Within HSE06 hybrid DFT, ordered Mg₀.₅Zn₀.₅S₀.₈₇₅Se₀.₁₂₅ (P3m1, #156) (+3% equibiaxial strain in (10-10)) is found to have a lattice constant c of 26.61 Å, a density of 3.062 g/cm³, a mean distance to the nearest neighbour of 2.413 Å, a shortest distance from Se to its first shell of neighbours of 2.520 Å, a longest distance from Se to its first shell of neighbours of 2.627 Å and a strain normal to the (10-10) plane of -2.557 %.
AlZn₄Hf₅ (P4/mmm, #123) was studied in r2SCAN meta-GGA (remark: doubtful: two programs disagree under PBEsol), where its lattice constant c equals 17.02 Å.
AlAuTi (P6₃/mmc, #194) (-0.75% equibiaxial strain in (10-10)) was studied in r2SCAN meta-GGA, where its lattice constant c equals 5.711 Å, its density equals 9.363 g/cm³, its mean distance to the nearest neighbour equals 2.648 Å, its shortest distance from Al to its first shell of neighbours equals 2.544 Å, its longest distance from Al to its first shell of neighbours equals 2.938 Å and its strain normal to the (10-10) plane equals 0.601 %. Experimentally, unstrained AlAuTi (InNi2 type, P63/mmc) has a = 4.407, c = 5.829 Å (annealed at 500 C, quenched, X-ray powder diffraction).
Pt5Ag (P4/mmm) (+1.6% biaxial strain in the (100) plane) was studied in r2SCAN meta-GGA, where its lattice constant c equals 12.28 Å, its density equals 18.91 g/cm³, its mean distance to the nearest neighbour equals 2.741 Å, its shortest distance from Pt to its first shell of neighbours equals 2.741 Å, its longest distance from Pt to its first shell of neighbours equals 2.922 Å and its strain normal to the (100) plane equals -1.414 %.
Within r2SCAN meta-GGA, VSe (P6₃/mmc, #194) (-1.2% equibiaxial strain in (10-10)) (remark: not the ground state) is found to have a lattice constant c of 6.124 Å, a density of 5.681 g/cm³, a mean distance to the nearest neighbour of 2.663 Å, a shortest distance from Se to its first shell of neighbours of 2.663 Å, a longest distance from Se to its first shell of neighbours of 2.678 Å and a strain normal to the (10-10) plane of 0.961 %. Experimentally, unstrained VSe (NiAs type, P63/mmc) has a = 3.58, c = 5.977 Å.
ordered Hf₀.₇₅Zr₀.₂₅Sb₀.₅As₀.₅ (P-3m1, #164) (+3% equibiaxial strain in (10-10)) was studied in r2SCAN meta-GGA, where its lattice constant c equals 27.17 Å, its density equals 9.415 g/cm³, its mean distance to the nearest neighbour equals 2.732 Å, its shortest distance from Sb to its first shell of neighbours equals 2.944 Å, its longest distance from Sb to its first shell of neighbours equals 3.014 Å and its strain normal to the (10-10) plane equals -2.736 %.
Within HSE06+D3, CO₂ (P4₂/mnm, #136) is found to have a lattice constant c of 4.818 Å, a density of 1.613 g/cm³ and a mean distance to the nearest neighbour of 1.162 Å. As measured, CO2 (solid, Pa-3) has a density of 1.56 g/cm³ (solid).
Ti2Se3 (R-3m) (-1% uniaxial strain along [11-20]) was studied in r2SCAN+rVV10, where its lattice constant c equals 27.16 Å, its density equals 5.411 g/cm³, its mean distance to the nearest neighbour equals 2.554 Å, its shortest distance from Ti to its first shell of neighbours equals 2.544 Å, its longest distance from Ti to its first shell of neighbours equals 2.600 Å and its mean transverse strain equals 0.259 %.